First-principles data

| Compound | System | Functional | Remark | q$_{stable}$ at E$_F$ = E$_{VBM}$ of orthorhombic HfO$_2$ [e] | Stable charge state with the Fermi level at the CBM of orthorhombic HfO$_2$ [e] |
|---|---|---|---|---|---|
| interface-adjacent O vacancy for o-HfO$_2$(100) on a-SiO$_2$ | d = 3.0 Å from interface 1 into a-SiO$_2$, local coordination 2 × Si | TASK | one site in one model; shallow levels aren't counted | 2 | 0.00 |